Formula & Space group & Case & experimental value & Theory & Remark & Result \\
\hline
4H-SiC & P63mc & (10-10) surface, 10.7 Å film, hydrogen-capped & - & DFT (r2SCAN) & - & electron affinity χ 2.24 eV \\
Na$_{4}$O$_{6}$SnTi & C2, No. 5 & - & - & r2SCAN+D3(BJ) & - & average electron effective mass 1.14 m_0 \\
S$_{4}$SnZr & P2/m, No. 10 & two-dimensional (2D) nanosheet, 1 layer thick & - & r2SCANh & - & electron affinity χ 6.11 eV \\
CdCl$_{6}$Sn$_{2}$ & P$\bar{3}$1m, No. 162 & - & - & DFT-PBEsol & - & average electron effective mass 0.37 m_0 \\
As3B3GaSb & Pmm2 & zinc replacing boron (site 2 of 3), substituted fraction x = 1/12 & - & PET-MAD-S 1.6 (machine-learned potential) & - & substitution energy E$_{sub}$ -0.16 eV \\
CdLi$_{2}$P$_{2}$Zn(11$\bar{2}$0) surface & R3m, No. 160 & 4.2 Å slab & - & WC & - & γ$_{surf}$ 0.65 J m⁻² \\
vacancy-ordered double perovskite caesium hexachloromolybdate(IV) & - & neutral Mo vacancy defect (VMo), calculated in a cell of 36 atoms & - & DFT-PBEsol & - & N(E) within ~0.4 eV of E$_{F}$ 0.676 states/eV per atom; spin polarization near the Fermi level 48.20 %; total spin magnetic moment of the cell 2.398 μ_B; maximum site-projected spin moment 0.732 μ_B \\
CoPt2NiSi2 & R3m & - & - & DFT (LDA) & - & N(E) within ~0.4 eV of E$_{F}$ 0.446 states/eV per atom \\
WMo3SSe7 & Cm & - & - & r2SCAN+D3(BJ) & - & average volume per atom 20.2 Å³ per atom \\
NiCu3 & Pmmm & (110) surface, 6.2 Å film & - & DFT-PBEsol & doubtful & N(E) within ~0.2 eV of E$_{F}$ 0.521 states/eV per atom \\
3C-metallic silver(001) surface & - & 8.3 Å slab & work function = 4.64 eV (fcc, single crystal, (001) face) & DFT (LDA) & - & vacuum work function 4.58 eV \\
Bi2TeSe & R-3m & (11-20) surface, 9.4 Å film & - & DFT-PBEsol & - & γ$_{surf}$ 0.34 J m⁻² \\
HfO$_{4}$Sn(100) surface & Cmmm, No. 65 & 10.2 Å slab & - & DFT (LDA) & - & VBM depth below vacuum 7.62 eV \\
Hf$_{2}$S$_{2}$Se$_{4}$Zr & Cm, No. 8 & - & - & SevenNet-0+D3(BJ) (machine-learned potential) & - & enthalpy of formation -1.46 eV/atom \\
ordered Hf$_{0.5}$Ti$_{0.5}$N & P4/nmm, No. 129 & - & - & PET-OMAD-S (machine-learned potential) & - & lowest optical phonon frequency at Γ (imaginary shown as negative) 110.8 cm-1 \\
ordered Hf$_{0.5}$Ti$_{0.5}$O$_{2}$ & Cm, No. 8 & Pd incorporated on the Ti sublattice (PdTi) (6-fold site), 1 of 8 replaced & - & DFT (r2SCAN) & doubtful: it includes the strain energy of another functional's geometry & substitution energy E$_{sub}$ 9.67 eV \\
Al1 Ga1 In2 O6 & P-6m2, hexagonal & neutral vacant O site (next to 1 Al), 30-atom host supercell, chemical potentials taken from the elemental phases & - & DFT (r2SCAN) & doubtful: it includes the strain energy of another functional's geometry & formation enthalpy 5.14 eV \\
MoPt2-type Pt$_{2}$W & - & neutral W vacancy defect (VW), supercell of 27 atoms, under platinum-rich conditions & - & DFT-PBEsol & - & formation enthalpy 1.63 eV \\
PbAs2O6 & P-31m & (11-20) surface, 10.0 Å film & - & hybrid DFT (HSE06) & - & VBM depth below vacuum 8.28 eV \\
ordered W$_{0.25}$Mo$_{0.75}$Te$_{2}$ & P$\bar{6}$m2, No. 187 & neutral Te vacancy defect (VTe) (site 1 of 4), 36-atom cell, μ$_{i}$ = μ$_{i}$(pure element) & - & rVV10 & - & formation enthalpy 2.09 eV \\
Hf$_{2}$SSe$_{2}$Te & P3m1, No. 156 & neutral S on the Se site (SSe) (site 1 of 2), calculated in a cell of 24 atoms & - & PBE+D3(BJ) & doubtful & N(E) within ~0.4 eV of E$_{F}$ 0.181 states/eV per atom \\
Bi$_{2}$In$_{2}$Ni$_{3}$(001) surface & C2/m, No. 12 & 15.4 Å slab & - & vdW-DF-C09 & - & N(E) within ~0.2 eV of E$_{F}$ 0.625 states/eV per atom \\
ordered GaSe$_{0.75}$S$_{0.25}$ & Imm2, No. 44 & neutral Se vacancy defect (VSe) (site 1 of 3), 32-atom cell, μ$_{i}$ = μ$_{i}$(pure element) & - & SevenNet-0+D3(BJ) (machine-learned potential) & - & formation enthalpy 2.29 eV \\
HgNPSn & P3m1, No. 156 & neutral interstitial Sn (Sn$_\text{i}$), 36-atom cell, μ$_{i}$ = μ$_{i}$(pure element) & - & PET-OMat-S (machine-learned potential) & - & formation enthalpy -0.47 eV \\